{"formula": "HfZrO4", "sg": "Pc", "case": "Al on Hf's site next to La on Zr's site, polar orthorhombic phase, Hf and Zr in alternate (001) planes, charge -1, spin 1/2, about C1 symmetry, nucleus: Zr with 7 O at 2.06 to 2.28 Å, 2.14 Å from the atom with the most spin", "xc": "PBEsol on HSE06 geometries", "remark": "this charge is never the stable one; the isotropic part lacks core polarization", "⁹¹Zr anisotropic hyperfine coupling constant b (A∥ = a + 2b) [MHz]": -0.40}
{"formula": "monoclinic ZrO2", "case": "niobium–vacancy defect pair (Nb_Zr–V_O), charge -1, spin 1, on the O site with 4 Zr at a mean 2.21 Å, about C1 symmetry, nucleus: Zr with 6 O at 2.01 to 2.32 Å, 3.3 Å from the atom with the most spin", "xc": "DD-PBE0 on HSE06 geometries", "remark": "hardly checked against measurements for such a metal; the isotropic part lacks core polarization", "⁹¹Zr anisotropic hyperfine coupling constant b (A∥ = a + 2b) [MHz]": 1.18}